r2SCAN+rVV10 run on monoclinic (P21/c) HfO2 with Cd on 9.38% of the cation sites and compensating vacancies on 4.69% of the O sites, stress-free, one quasi-random Hf29Cd3O61 cell (remark: not checked against measurements) finished: calculated band-gap energy (counting any defect levels) = 3.56 eV
HSE06 on r2SCAN+rVV10 geometries run on rutile (110) TiO2/SiO2 SL, 1 and 1 cation planes in turn, stress-free, space group Pmm2 (remark: not checked against measurements) finished: calculated band-gap energy = 3.03 eV
HSE06 on r2SCAN+rVV10 geometries run on rutile TiO2 with 2 Al for Ti and 1 O vacancy in 16 formula units, lowest arrangement found, (100) film at 0% biaxial strain, space group Fmm2 (remark: not checked against measurements; functionals give different space groups) finished: calculated band-gap energy = 3.51 eV
HSE06 on r2SCAN+rVV10 geometries run on ZrO2 (polar orthorhombic, No. 29) doped with La on 3.12% of cation sites and F on 1.56% of anion sites, stress-free, one quasi-random Zr31LaO63F cell, uniform polarization reversal with the polar and spacer layers swapping roles finished: calculated band-gap energy (at the transition state) = 5.74 eV
HSE06 on r2SCAN+rVV10 geometries run on wurtzite ZnO doped with 4.17% Cd on the cation sites, stress-free, one quasi-random Zn46Cd2O48 cell (remark: this method missed its lab check) finished: calculated band-gap energy (counting any defect levels) = 2.46 eV
HSE06 on r2SCAN+rVV10 geometries run on cation-deficient wurtzite Al0.67Sc0.33N with 2.08% of cation sites vacant to compensate Ti on 6.25% of cation sites, stress-free, one quasi-random Al28Sc16Ti3N48 cell, uniform polarization reversal through the layered hexagonal structure finished: calculated band-gap energy (at the transition state) = 2.61 eV
HSE06 on r2SCAN+rVV10 geometries run on the 180° domain wall on (100) in polar orthorhombic (Pca21) HfO2, with the tetragonal pattern kept and the polar layers in register, at +1% biaxial strain across the polar axis (remark: not checked against measurements) finished: calculated band-gap energy (of a single domain, on the supercell's k-mesh) = 6.09 eV, calculated band-gap energy (with the walls, on the supercell's k-mesh) = 5.99 eV, valence band edge relative to the single-domain value = 0.04 eV, conduction band minimum relative to that of a single domain = -0.06 eV
r2SCAN+rVV10 run on (Nb, N)-codoped HfO2 in the antipolar Pbca structure (12.5% cation and 6.25% anion substitution, respectively), stress-free, one quasi-random Hf28Nb4O60N4 cell (remark: not checked against measurements) finished: calculated band-gap energy (counting any defect levels) = 2.81 eV
PBEsol run on polar orthorhombic (Pca21) ZrO2 with Y on 6.25% of the cation sites and compensating vacancies on 1.56% of the O sites, (111) film at +1% biaxial strain, one quasi-random Zr30Y2O63 cell (remark: not checked against measurements) finished: calculated band-gap energy (counting any defect levels) = 3.38 eV
HSE06 run on P21/c HfO2 with 18.8% of the cations replaced by In, charge-balanced by O vacancies at 4.69% site concentration, stress-free, one quasi-random Hf26In6O61 cell (remark: not checked against measurements) finished: calculated band-gap energy (counting any defect levels) = 5.06 eV
DD-PBE0 on r2SCAN+rVV10 geometries run on TiO2 anatase, (001) film strained 50% of the way to the lattice of CaRuO3, space group I41/amd (remark: not checked against measurements) finished: calculated band-gap energy = 3.43 eV
LDA run on tetragonal (P42/nmc) Hf0.5Zr0.5O2 with Bi on 12.5% of the cation sites and compensating vacancies on 3.12% of the O sites, stress-free, one quasi-random Hf14Zr14Bi4O62 cell (remark: not checked against measurements; the tetragonal cell is distorted, and is tetragonal only on average) finished: calculated band-gap energy (counting any defect levels) = 3.21 eV